First-principles data

Within vdW-DF-C09, LaZrAgN [Cmcm, No. 63] (biaxially strained by +2% in the (100) plane, cell otherwise fixed) is found to have a calculated electronic band gap of 0.00 eV. ordered Hg0.6Zn0.4S [Cm, No. 8] (fixed Hg3Zn2Se5 cell) was studied in HSE06, where its mean nearest-neighbour distance equals 2.517 Å and its mean S-site bond distance (CN = 4) equals 2.594 Å. Within r²SCAN, K2UO4 [Cmmm, No. 65] is found to have an a of 7.934 Å, a b-axis lattice constant of 10.66 Å, a length of lattice vector c of 3.532 Å, a ρ_calc of 4.226 g/cm3 and a mean nearest-neighbour distance of 2.239 Å. Co3Cu3Bi2 [Amm2, No. 38] was studied in PBEsol, where its ρ_calc equals 11.07 g/cm3, its mean nearest-neighbour distance equals 2.509 Å, its a equals 4.118 Å, its b-axis lattice constant equals 5.852 Å, its length of lattice vector c equals 9.779 Å and its mean Bi-site bond distance (CN = 12) equals 2.840 Å. Within HSE06, Ba3MoN3 [Cmcm, No. 63] is found to have an electronic DOS in a window of about ±0.4 eV centered on the Fermi energy of 0.272 states/eV per atom. Within r²SCAN, SnSi7C2Ge6 [R3m] (-0.8% biaxial strain in the (0001) plane) is found to have a relative change in the (0001) interplanar spacing of 0.280 %. BaAgAsO4 [P-42c] (on the lattice of BaAgPO4) was studied in PBEsol, where its median ħω of optical transitions equals 8.624 eV. Within PBEsol, PbSiOSe2 [P212121, No. 19] is found to have a formation energy of -1.14 eV/atom.